r2SCAN with HSE06 band edges gives a Li_i center in ZrO2 [#137] (at the chemical-potential limit giving the lowest formation energy, Δμ(Li) = -0.64 eV (elemental reference)) (remark: a lower state may be missing; not checked against measurements) a formation energy with Fermi level at valence band top (charge +1) of -3.14 eV and a formation energy with Fermi level in mid gap of -0.28 eV.
r2SCAN+rVV10 with HSE06 band edges predicts that a Ru_i center in 2H-WS2 (at the chemical-potential limit giving the lowest formation energy, Δμ(Ru) = 0 eV (elemental reference)) (remark: a lower state may be missing; not checked against measurements) has a formation energy with Fermi level at valence band top (charge +2) of 2.63 eV, a formation energy with Fermi level at valence band top (charge +1) of 2.84 eV, a formation energy with Fermi level at valence band top (charge 0) of 3.25 eV, a formation energy with Fermi level at valence band top (charge -1) of 4.09 eV, a formation energy with Fermi level at valence band top (charge -2) of 5.37 eV and a formation energy with Fermi level in mid gap of 3.25 eV.
r2SCAN with HSE06 band edges gives a Li_In center in bixbyite In2O3 [#206] (Wyckoff position 24d, 6-fold coordinated by O, mean distance 2.19 Å, chemical potentials at the lowest formation energy: Δμ(Li) = -2.62 eV, Δμ(In) = -2.98 eV (referenced to the elements)) (remark: not checked against measurements) a formation energy with Fermi level at valence band top (charge 0) of 3.29 eV, a formation energy with Fermi level at valence band top (charge -2) of 6.63 eV and a formation energy with Fermi level in mid gap of 3.29 eV.
r2SCAN with HSE06 band edges gives a Ta_i center in zinc-blende SiC (at the chemical-potential limit giving the lowest formation energy, Δμ(Ta) = -0.98 eV (elemental reference)) (remark: a lower state may be missing; an unsure finite-size correction; not checked against measurements) a formation energy with Fermi level at valence band top (charge +5) of 6.06 eV, a formation energy with Fermi level at valence band top (charge +4) of 6.50 eV, a formation energy with Fermi level at valence band top (charge +3) of 7.05 eV and a formation energy with Fermi level in mid gap of 10.39 eV.
r2SCAN with HSE06 band edges gives an Al_Ga center in zinc-blende GaAs [#216] (dopant-favourable growth limit, (Δμ_Al, Δμ_Ga) = (-0.34, 0) eV with respect to the elements) (remark: not checked against measurements) a formation energy with Fermi level at valence band top (charge 0) of 0.03 eV and a formation energy with Fermi level in mid gap of 0.03 eV.
r2SCAN+rVV10 with HSE06 band edges predicts that a B_i center in 2H-MoTe2 (at the chemical-potential limit giving the lowest formation energy, Δμ(B) = -0.23 eV (elemental reference)) (remark: a lower state may be missing; not checked against measurements) has a formation energy with Fermi level at valence band top (charge +1) of 0.94 eV, a formation energy with Fermi level at valence band top (charge 0) of 1.65 eV, a formation energy with Fermi level at valence band top (charge -1) of 2.49 eV and a formation energy with Fermi level in mid gap of 1.53 eV.
r2SCAN with HSE06 band edges gives a C_Si center in C40 MoSi2 (dopant-favourable growth limit, (Δμ_C, Δμ_Si) = (-0.1, -0.49) eV with respect to the elements) (remark: an unsure finite-size correction; not checked against measurements) a formation energy with Fermi level at valence band top (charge -2) of 4.17 eV and a formation energy with Fermi level at valence band top (charge -4) of 4.97 eV.
r2SCAN with HSE06 band edges gives a W_Ca center in fluorite CaF2 (dopant-favourable growth limit, (Δμ_W, Δμ_Ca) = (0, -5.96) eV with respect to the elements) (remark: not checked against measurements) a formation energy with Fermi level at valence band top (charge +2) of -8.60 eV, a formation energy with Fermi level at valence band top (charge +1) of -2.98 eV, a formation energy with Fermi level at valence band top (charge 0) of 4.56 eV and a formation energy with Fermi level in mid gap of 0.84 eV.
r2SCAN with HSE06 band edges predicts that interstitial As in diamond cubic Si [Fd-3m] (in the growth that favours it most, with chemical potentials relative to the elements of -0.24 eV for As) (remark: a lower state may be missing; not checked against measurements) has a formation energy with Fermi level at valence band top (charge +1) of 3.74 eV, a formation energy with Fermi level at valence band top (charge 0) of 4.27 eV, a formation energy with Fermi level at valence band top (charge -1) of 5.20 eV and a formation energy with Fermi level in mid gap of 4.27 eV.
r2SCAN with HSE06 band edges predicts that a Sr_Ge center in ordered Ge0.25Si0.75 [#115] (alloy with ordered site occupancies, growth conditions best suited to forming the defect, μ_Sr − μ_Sr(elemental) = -1.68 eV, μ_Ge − μ_Ge(elemental) = 0 eV) (remark: not converged with the cell's size; not checked against measurements) has a formation energy with Fermi level at valence band top (charge 0) of 4.88 eV, a formation energy with Fermi level at valence band top (charge -1) of 5.46 eV, a formation energy with Fermi level at valence band top (charge -2) of 6.35 eV and a formation energy with Fermi level in mid gap of 4.88 eV.
r2SCAN with HSE06 band edges predicts that a Ru_C center in cubic diamond (C) (dopant-favourable growth limit, (Δμ_Ru, Δμ_C) = (0, 0.12) eV with respect to the elements) (remark: not converged with the cell's size; the defect may not keep this charge in a larger cell; not checked against measurements) has a formation energy with Fermi level at valence band top (charge -2) of 20.07 eV.
r2SCAN with HSE06 band edges + a polaron self-interaction correction predicts that a Mo_Ti center in cubic SrTiO3 (dopant-favourable growth limit, (Δμ_Mo, Δμ_Ti) = (-0.19, -4.26) eV with respect to the elements) (remark: not checked against measurements) has a formation energy with Fermi level at valence band top (charge +1) of -2.78 eV.
r2SCAN+rVV10 with HSE06 band edges gives a Pd_B center in hexagonal BN (dopant-favourable growth limit, (Δμ_Pd, Δμ_B) = (0, -1.77) eV with respect to the elements) (remark: not converged with the cell's size; not checked against measurements) a formation energy with Fermi level at valence band top (charge +1) of 5.36 eV, a formation energy with Fermi level at valence band top (charge 0) of 6.90 eV, a formation energy with Fermi level at valence band top (charge -1) of 9.90 eV, a formation energy with Fermi level at valence band top (charge -2) of 14.31 eV and a formation energy with Fermi level in mid gap of 6.90 eV.
r2SCAN with HSE06 band edges predicts that an As_F center in sellaite (MgF2) (dopant-favourable growth limit, (Δμ_As, Δμ_F) = (-0.06, -5.12) eV with respect to the elements) (remark: an unsure finite-size correction; not checked against measurements) has a formation energy with Fermi level at valence band top (charge +3) of -7.71 eV and a formation energy with Fermi level at valence band top (charge +2) of -4.38 eV.
r2SCAN+rVV10 with HSE06 band edges gives a B_Ge center in ordered GeSe0.75S0.25 [#2] (ordered alloy phase, Wyckoff 2i, CN = 3 (Se), d_avg = 2.55 Å, growth giving the lowest defect E_f, element-referenced chemical potentials B: -0.38 eV, Ge: 0 eV) (remark: not checked against measurements) a formation energy with Fermi level at valence band top (charge +1) of 1.09 eV, a formation energy with Fermi level at valence band top (charge -1) of 3.06 eV and a formation energy with Fermi level in mid gap of 1.81 eV.
r2SCAN with HSE06 band edges predicts that a Li_i center in wurtzite ZnO [#186] (at the chemical-potential limit giving the lowest formation energy, Δμ(Li) = -1.38 eV (elemental reference)) (remark: a lower state may be missing; not checked against measurements) has a formation energy with Fermi level at valence band top (charge +1) of -1.56 eV and a formation energy with Fermi level in mid gap of -0.29 eV.
r2SCAN with HSE06 band edges predicts that a Ni_i center in wurtzite BeO [#186] (at the chemical-potential limit giving the lowest formation energy, Δμ(Ni) = 0 eV (elemental reference)) (remark: a lower state may be missing; the defect may not keep this charge in a larger cell; an unsure finite-size correction; not checked against measurements) has a formation energy with Fermi level at valence band top (charge +4) of 0.04 eV.
r2SCAN with HSE06 band edges predicts that a H_i center in 2H-AlN (at the chemical-potential limit giving the lowest formation energy, Δμ(H) = -0.71 eV (elemental reference)) (remark: not checked against measurements) has a formation energy with Fermi level at valence band top (charge +1) of -0.31 eV, a formation energy with Fermi level at valence band top (charge 0) of 3.67 eV, a formation energy with Fermi level at valence band top (charge -1) of 6.18 eV and a formation energy with Fermi level in mid gap of 2.49 eV.
r2SCAN+rVV10 with HSE06 band edges predicts that interstitial Cu in wurtzite CdS [P63mc] (in the growth that favours it most, with chemical potentials relative to the elements of 0 eV for Cu) (remark: a lower state may be missing; the defect may not keep this charge in a larger cell; not checked against measurements) has a formation energy with Fermi level at valence band top (charge +2) of 0.00 eV.
r2SCAN with HSE06 band edges predicts that vanadium at the La position in hexagonal La2O3 [#164] (dopant-favourable growth limit, (Δμ_V, Δμ_La) = (-0.01, -1.91) eV with respect to the elements) (remark: an unsure finite-size correction; not checked against measurements) has a formation energy with Fermi level at valence band top (charge -4) of 20.69 eV.
r2SCAN with HSE06 band edges predicts that a Gd_Hf center in o-HfO2 [#29] (dopant-favourable growth limit, (Δμ_Gd, Δμ_Hf) = (-7.98, -9.15) eV with respect to the elements) (remark: the guest's 4f shell is frozen; not checked against measurements) has a formation energy with Fermi level at valence band top (charge +1) of 1.73 eV, a formation energy with Fermi level at valence band top (charge -1) of 2.81 eV and a formation energy with Fermi level in mid gap of -0.23 eV.
r2SCAN+rVV10 with HSE06 band edges predicts that interstitial Ni in In3AlAs4 [P-43m] (an ordered alloy, in the growth that favours it most, with chemical potentials relative to the elements of -0.38 eV for Ni) (remark: a lower state may be missing; not checked against measurements) has a formation energy with Fermi level at valence band top (charge +2) of 1.29 eV, a formation energy with Fermi level at valence band top (charge +1) of 1.26 eV, a formation energy with Fermi level at valence band top (charge 0) of 1.80 eV and a formation energy with Fermi level in mid gap of 1.78 eV.
r2SCAN with HSE06 band edges gives interstitial Si in zinc-blende ZnSe [F-43m] (in the growth that favours it most, with chemical potentials relative to the elements of 0 eV for Si) (remark: a lower state may be missing; the guest may have taken a host atom's site; an unsure finite-size correction; not checked against measurements) a formation energy with Fermi level at valence band top (charge +4) of 0.42 eV.
r2SCAN+rVV10 with HSE06 band edges predicts that an As_Te center in α-GeTe (dopant-favourable growth limit, (Δμ_As, Δμ_Te) = (-0.07, -0.04) eV with respect to the elements) (remark: not checked against measurements) has a formation energy with Fermi level at valence band top (charge -1) of 0.57 eV and a formation energy with Fermi level in mid gap of 0.21 eV.
r2SCAN with HSE06 band edges gives a Ta_Al center in alpha-Al2O3 [#167] (dopant-favourable growth limit, (Δμ_Ta, Δμ_Al) = (-0.03, -1.7) eV with respect to the elements) (remark: an unsure finite-size correction; not checked against measurements) a formation energy with Fermi level at valence band top (charge -4) of 35.56 eV.
r2SCAN+rVV10 with HSE06 band edges gives Mg on Al's site in AlSb [F-43m] (in the growth that favours it most, with chemical potentials relative to the elements of -0.82 eV for Mg and -0.48 eV for Al) (remark: not checked against measurements) a formation energy with Fermi level at valence band top (charge -1) of 1.17 eV and a formation energy with Fermi level in mid gap of 0.30 eV.
r2SCAN+rVV10 with HSE06 band edges predicts that a W_In center in InSb-I (dopant-favourable growth limit, (Δμ_W, Δμ_In) = (0, -0.41) eV with respect to the elements) (remark: an unsure finite-size correction; not checked against measurements) has a formation energy with Fermi level at valence band top (charge +3) of 3.94 eV, a formation energy with Fermi level at valence band top (charge +1) of 2.98 eV and a formation energy with Fermi level in mid gap of 3.16 eV.
r2SCAN+rVV10 with HSE06 band edges predicts that a Cl_i center in wurtzite CdSe (at the chemical-potential limit giving the lowest formation energy, Δμ(Cl) = -1.42 eV (elemental reference)) (remark: a lower state may be missing; the guest may have taken a host atom's site; not checked against measurements) has a formation energy with Fermi level at valence band top (charge +1) of 0.94 eV and a formation energy with Fermi level in mid gap of 1.73 eV.
r2SCAN with HSE06 band edges predicts that a Bi_Si center in alpha-Si3N4 [#159] (Wyckoff 6c, CN = 4 (N), d_avg = 1.74 Å, growth conditions minimizing the formation energy, with μ_Bi − μ_Bi(element) = 0 eV and μ_Si − μ_Si(element) = -1.6 eV) (remark: not converged with the cell's size; an unsure finite-size correction; not checked against measurements) has a formation energy with Fermi level at valence band top (charge -3) of 19.78 eV and a formation energy with Fermi level at valence band top (charge -4) of 25.78 eV.
HSE06 gives a B_i center in normal spinel MgAl2O4 (chemical potentials referenced to the elemental phases) (remark: a lower state may be missing; not checked against measurements) a formation energy with Fermi level at valence band top (charge -2) of 19.90 eV and a formation energy with Fermi level at valence band top (charge -3) of 27.08 eV.
r2SCAN with HSE06 band edges gives interstitial Al in HfZrO4 [P-1] (an ordered alloy, in the growth that favours it most, with chemical potentials relative to the elements of -0.49 eV for Al) (remark: a lower state may be missing; not checked against measurements) a formation energy with Fermi level at valence band top (charge +3) of -8.73 eV, a formation energy with Fermi level at valence band top (charge +2) of -4.33 eV, a formation energy with Fermi level at valence band top (charge +1) of -0.01 eV and a formation energy with Fermi level in mid gap of -0.66 eV.
r2SCAN with HSE06 band edges predicts that a F_i center in alpha-quartz SiO2 [#154] (at the chemical-potential limit giving the lowest formation energy, Δμ(F) = -2.55 eV (elemental reference)) (remark: a lower state may be missing; not checked against measurements) has a formation energy with Fermi level at valence band top (charge 0) of 3.26 eV, a formation energy with Fermi level at valence band top (charge -1) of 5.42 eV and a formation energy with Fermi level in mid gap of 1.53 eV.